amorphous Sc2O3, one Kr atom, at one cell's bottleneck, in a ring of 5 Sc and 5 O atoms, centred 1.16 Å from the nearest atom of the undisturbed glass, closest contact Kr to O 2.52 Å; r²SCAN on r²SCAN+rVV10 geometries (remark: not checked against measurements; a learned potential made the glass; bonds of the glass change; a lower path may be missing); permeation activation energy EP (maximum along the most favorable pathway through the glass, measured from the free gas) 5.58 eV; percolation barrier for diffusion through the glass, measured from the deepest site 3.96 eV
amorphous SiOₓ with x = 1.5 (modelled as Si44O66), one He atom, at one cell's bottleneck, in a ring of 7 Si and 5 O atoms, centred 2.28 Å from the nearest atom of the undisturbed glass, closest contact He to O 2.38 Å; rev-vdW-DF2 on r²SCAN+rVV10 geometries (remark: not checked against measurements; the glass is a bond-switching model); permeation activation energy EP (maximum along the most favorable pathway through the glass, measured from the free gas) 0.21 eV; percolation barrier for diffusion through the glass, measured from the deepest site 0.27 eV